Formula & Space group & Functional & Modulus of rigidity [GPa] & Young's modulus (Y) [GPa] \\
\hline
As8CdMg & No. 2 & r²SCAN+rVV10 & 27 & 70 \\
Fe17O24 & No. 8 & r²SCAN+U & 66 & 175 \\
Rb3SiTe3 & C2/m & r²SCAN & 9 & 22 \\
AgInS2 & No. 156 & r²SCAN & 17 & 47 \\
OZr3 & No. 166 & GGA-PBEsol & 78 & 197 \\
AsCoNi4Te2 & No. 166 & r²SCAN & 38 & 102 \\
PbSnSr & No. 10 & r²SCAN+rVV10 & 20 & 51 \\
BeMoO6Si & No. 1 & r²SCAN & 35 & 83 \\